We ran r2SCAN on K2Dy4Cu4Se9 (C2/m) and found that its mass per unit volume is 6.22 g/cc and its decomposition energy ΔEd (compound minus competing phases) is 5 meV/atom.
When Bi on Ru's site in Ru2SeS3 (P21) is calculated with the study of a defect (r²SCAN, against HSE06's band edges), the ΔEf of the defect at midgap under optimal growth conditions for its formation is 2.61 eV and the E_form (lowest-energy defect site, midgap EF, growth conditions favouring the defect) is 2.61 eV.
When RbCrSe2 (R3m) is calculated with r²SCAN+rVV10, the mass per unit volume is 5.02 g/cc, the decomposition energy ΔEd (compound minus competing phases) is 5 meV/atom and the energy of cohesion is 3.59 eV per atom.
We ran r2SCAN on Ge16Hf15Yb (Cm, no. 8) (without spin polarization) and found that its mass per unit volume is 11.35 g/cc, its energy of cohesion is 5.67 eV per atom and its total density of states (TDOS) at EF is 0.339 per eV per atom.
When the Cu3Pd4Si (100) surface (I4/mmm, no. 139) is calculated with RPBE, the DFT (RPBE) adsorption energy for O* is 0.22 eV, the adsorption energy of CO calculated with the RPBE functional is -0.87 eV and the relative adsorption energy Ead(O) − Ead(CO) at the RPBE level is 1.09 eV.
When Cu4Pt5 (I4/mmm, no. 139) is calculated with r2SCAN, the calculated band gap is 0.00 eV.
When S2Sc2Te (Fddd, no. 70) is calculated with r2SCAN, the heat of formation is -1.91 eV per atom.
We ran HSE06 on Ca2CeO4 (Pbam, no. 55) and found that its heat of formation is -3.17 eV per atom.
When the point defect Mo_W in O3W (Pnma, no. 62) is calculated with the study of a defect in HSE06 (with r²SCAN's lattice and size correction), the EC − ED (HSE06) is 2.24 eV and the HSE06 depth of the defect's deepest level from the nearer band edge is 0.87 eV.
We ran r²SCAN+rVV10 on the Hf8N2O (100) surface (C2/m, no. 12) and found that its surface energy σ is 2.38 J m⁻².
When Mg4Zr (C2/m) is calculated with r2SCAN, the V/N is 22.4 Å³ per atom.
We ran r2SCAN on the (105) surface of Ac2BiO2 (I4/mmm) and found that its electron work function is 3.06 eV.
When Y27NiB53 (P-6m2) is calculated with r2SCAN, the V/N is 12.2 Å³ per atom.
When the BeHg3Te4 (110) surface (I-42m, no. 121) is calculated with r²SCAN+rVV10, the surface energy σ is 0.32 J m⁻².
We ran r²SCAN+rVV10 on the As4CdIn4S (11-20) surface (R3m, no. 160) and found that its surface energy σ is 0.66 J m⁻².
We ran r2SCAN on Sb2Sn2Te5 (P-3m1, no. 164) and found that its K0 is 25 GPa.
We ran r²SCAN+rVV10 on C2HfTa (R-3m, no. 166) and found that its calculated band gap is 0.00 eV.
We ran r2SCAN on C3Hf2Nb2 (C2/m, no. 12) and found that its rigidity modulus is 146 GPa and its modulus of elasticity in tension is 357 GPa.
We ran PBE0 on F48Hf8SbZn7 (P-1, no. 2) and found that its heat of formation is -3.37 eV per atom.
We ran r2SCAN on a neutral Zn vacancy in Zn3WN4 (Pmn21) (remark: unsure) and found that its change in total cell magnetization due to one vacancy is 0.00 Bohr magnetons.
When F3Mn (R-3c, no. 167) is calculated with r2SCAN, the mass per unit volume is 3.43 g/cc, the energy of cohesion is 4.31 eV per atom and the total density of states (TDOS) at EF is 0.05 per eV per atom. In experiments on F3Mn (C2/c), the cohesive energy is 4.12 eV per atom (heats of formation). In experiments on F3Mn (triclinic, distorted rhombohedral, P-1), the density is 3.66 g/cm³ (powder, X-ray diffraction).
When the (111) surface of Cu2Sb-type MnAlGe (P4/nmm) is calculated with r2SCAN, the electron work function is 4.45 eV.
We ran HSE06 on O12ReSc6 (R-3, no. 148) and found that its calculated band gap is 1.59 eV.
When CrPSe4 (C2/m) is calculated with r²SCAN+rVV10, the heat of formation is -0.42 eV per atom.
We ran r²SCAN+U on Li4Ni3O16Te2Ti3 (Cm, no. 8) and found that its maximum atomic magnetic moment μ_max is 1.67 Bohr magnetons, its Js is 0.00 T and its energy of the lowest non-ferromagnetic order relative to the ferromagnetic state is -4 meV per magnetic atom.
We ran r²SCAN+rVV10 on In4La3Mg7 (C2/m, no. 12) and found that its mass per unit volume is 4.75 g/cc, its decomposition energy ΔEd (compound minus competing phases) is 12 meV/atom, its energy of cohesion is 2.96 eV per atom and its total density of states (TDOS) at EF is 0.35 per eV per atom.
When Ba2TmCl7 (P21/c) is calculated with r²SCAN+rVV10, the Wulff shape elongation is 1.02, the flatness of the crystal's equilibrium form is 1.132, the proportion of the equilibrium particle surface occupied by the dominant facet type is 42 %, the weighted surface energy of the Wulff shape is 0.36 J m⁻², the energy of formation for a particle 5 nanometres in size is -2.831 eV per atom and the Wadell sphericity of the Wulff polyhedron is 0.88.
When B2Ni5Zr (P21/m, no. 11) is calculated with r2SCAN, the V/N is 10.4 Å³ per atom.
We ran r2SCAN on Ba3N3Os (P63/m, no. 176) and found that its V/N is 23.2 Å³ per atom.
We ran r²SCAN+rVV10 on Ag4Mg2Sr (I4/mmm, no. 139) and found that its heat of formation is -0.21 eV per atom.
When OSc3Sn (Pm-3m, no. 221) is calculated with r²SCAN+rVV10, the heat of formation is -1.66 eV per atom.
When BaBeSiO4 (P63) (no spin) is calculated with r2SCAN, the mass per unit volume is 4.35 g/cc and the energy of cohesion is 6.29 eV per atom.